DFT results

At the r²SCAN level, a neutral Ti-on-Al antisite defect (Ti_{Al}) in Ti5AlSb2 (No. 15) (32-atom supercell) shows a N(E) within ~0.4 eV of EF of 0.955 states/eV per atom.

At the optB86b-vdW level, SnGe11 (P1) shows a N(E) within ~0.4 eV of EF of 0.051 states/eV per atom.

According to GGA-PBEsol, a neutral interstitial H atom (H_{i}) in Nb4Mn3Fe (No. 47) (32-atom supercell) has a N(E) within ~0.4 eV of EF of 0.705 states/eV per atom, a degree of spin polarisation around EF of 18.87 %, a cell spin magnetic moment of 3.389 μ_B and a largest on-site spin moment of 0.961 μ_B.

At the HSE12 level, a neutral Ti-on-Mo antisite defect (Ti_{Mo}) (site 2 of 2) in Ti2SiMoC4 (No. 156) (48-atom supercell) shows a N(E) within ~0.4 eV of EF of 0.232 states/eV per atom.

According to r2SCAN+rVV10, As substituting for Al in MnCo2Al (Fm-3m) (1 in 8) has a N(E) within ~0.4 eV of EF of 0.578 states/eV per atom, a degree of spin polarisation around EF of 36.65 %, a cell spin magnetic moment of 34.52 μ_B and a largest on-site spin moment of 3.023 μ_B.

At the r2SCAN+SOC level, Cd incorporated on the Pd sublattice (Cd_{Pd}) in Ba2SrPd (No. 71) (11.1% Cd-doped) shows a N(E) within ~0.4 eV of EF of 0.846 states/eV per atom.

According to GGA-PBEsol, Mg incorporated on the Y sublattice (Mg_{Y}) in YB6 (No. 221) (substitution level 1/8) has a N(E) within ~0.4 eV of EF of 0.119 states/eV per atom.

At the GGA-PBEsol level, Co incorporated on the Ni sublattice (Co_{Ni}) in MgScNi4 (No. 216) (substitution level 1/16) shows a N(E) within ~0.4 eV of EF of 0.864 states/eV per atom, a degree of spin polarisation around EF of -7.22 %, a cell spin magnetic moment of 1.218 μ_B and a largest on-site spin moment of 0.687 μ_B.

At the r²SCAN level, Hf3ZrC4 (No. 123) shows a N(E) within ~0.4 eV of EF of 0.126 states/eV per atom.

At the GGA-PBEsol level, Hf2ZrInC (No. 123) shows a N(E) within ~0.4 eV of EF of 0.527 states/eV per atom.

According to SOGGA, a neutral Co-on-Al antisite (11-fold site) in Sc3Co2Al4 (P-6) (27-atom cell) has a N(E) within ~0.4 eV of EF of 0.751 states/eV per atom, a degree of spin polarisation around EF of -5.15 %, a cell spin magnetic moment of 1.259 μ_B and a largest on-site spin moment of 0.548 μ_B.

According to MVS, Zr3TiIn3Se8 (No. 166) has a N(E) within ~0.4 eV of EF of 0.580 states/eV per atom.

At the GGA-PBEsol level, Ga8Al4AsPSb10 (No. 8) shows a N(E) within ~0.4 eV of EF of 0.061 states/eV per atom and an E_mix (ref. Ga4Al2AsSb5 and Ga4Al2PSb5, both P3m1) of -0.415 meV/atom.

At the optB88-vdW level, P incorporated on the Se sublattice (P_{Se}) (site 1 of 4) in SnPt3Se8 (No. 164) (substitution level 1/32) shows a N(E) within ~0.4 eV of EF of 0.171 states/eV per atom.

According to HSE, Ga incorporated on the Sn sublattice (Ga_{Sn}) in A15 Nb3Sn (substitution level 1/8) has a N(E) within ~0.4 eV of EF of 0.934 states/eV per atom.

At the r²SCAN level, As incorporated on the Sn sublattice (As_{Sn}) (next to 2 Ge and 2 Si) in Sn2Ge5Si (No. 6) (12.5% As-doped) shows a N(E) within ~0.4 eV of EF of 0.172 states/eV per atom.

According to LDA, a neutral P-on-Hg antisite defect (P_{Hg}) in HgP2 (No. 164) (27-atom supercell) has a N(E) within ~0.4 eV of EF of 0.172 states/eV per atom.

According to LDA, La5YIn6 (No. 12) has a N(E) within ~0.4 eV of EF of 0.786 states/eV per atom.

According to r2SCAN+rVV10, Co5Si3 (No. 193) has a N(E) within ~0.4 eV of EF of 0.639 states/eV per atom, a degree of spin polarisation around EF of -52.23 % and a largest on-site spin moment of 1.098 μ_B.

According to MS-B86bl, a neutral Hf-on-As antisite (site 2 of 2) in Ca3Sc2HfAs6 (C2/m) (36-atom cell) has a N(E) within ~0.4 eV of EF of 0.231 states/eV per atom.

At the HSE03 level, Zr4Ag (No. 139) shows a N(E) within ~0.4 eV of EF of 0.876 states/eV per atom.

According to GGA-PBEsol, Y6Zn5Sn (Immm) has a N(E) within ~0.4 eV of EF of 0.770 states/eV per atom.

At the HSE03 level, Sr2AgCu3Sb4 (No. 115) shows a N(E) within ~0.4 eV of EF of 0.271 states/eV per atom.

According to GGA-PBEsol, a neutral Al-site vacancy (V_{Al}) (next to 6 Al and 8 Ru) in Ru3IrCu2Al6 (No. 123) (48-atom supercell) has a N(E) within ~0.4 eV of EF of 0.569 states/eV per atom.

According to HSE, a substitutional Lu dopant (Lu_{Ru}) in Ru (substitution level 1/36) has a N(E) within ~0.4 eV of EF of 0.639 states/eV per atom.

At the GGA-PBEsol level, a neutral B-site vacancy (v_{B}) in hexagonal VB2 (24-atom supercell) shows a N(E) within ~0.4 eV of EF of 0.370 states/eV per atom.

At the r²SCAN level, Al incorporated on the Ga sublattice (Al_{Ga}) in Hf5GaSb3 (No. 193) (substitution level 1/4) shows a N(E) within ~0.4 eV of EF of 0.382 states/eV per atom.

According to rVV10, TaW4S8Se2 (No. 1) (remark: doubtful: the average over energy may be far from the value at the Fermi level itself, and can even change the other way) has a N(E) within ~0.4 eV of EF of 0.263 states/eV per atom.

At the OFR2 level, neutral interstitial Ag (Ag_{i}) in SrAgCuGe2 (No. 119) (25-atom supercell) shows a N(E) within ~0.4 eV of EF of 0.310 states/eV per atom.

At the r²SCAN level, a neutral Pt-site vacancy (V_{Pt}) (next to 8 Mo and 4 W) in W3Mo3Pt2 (No. 115) (32-atom supercell) shows a N(E) within ~0.4 eV of EF of 0.821 states/eV per atom.

According to LDA, Cu incorporated on the Ni sublattice (Cu_{Ni}) in K2PdNiH6 (No. 164) (substitution level 1/6) has a N(E) within ~0.4 eV of EF of 0.106 states/eV per atom.

According to r2SCAN+SOC, a neutral Ta-on-Mo antisite defect (Ta_{Mo}) (site 3 of 3) in TaNb4Mo5 (No. 123) (40-atom supercell) has a N(E) within ~0.4 eV of EF of 0.736 states/eV per atom.